Computed values

lithium metagermanate (Li2GeO3) (Cmc2_1) by PBEsol → formation energy -2.03 eV per atom
Al3Ga4P7 (R3m), R3m site ordering, fraction of unlike pairs = 14% by PBE → formation energy -0.51 eV per atom
Hf2PbBaO6 (I4mm) by PW91 (remark: doubtful: it includes the strain energy of another functional's geometry) → formation energy -2.96 eV per atom
MgGeSi2N4 (I-4) by PBEsol → formation energy -0.76 eV per atom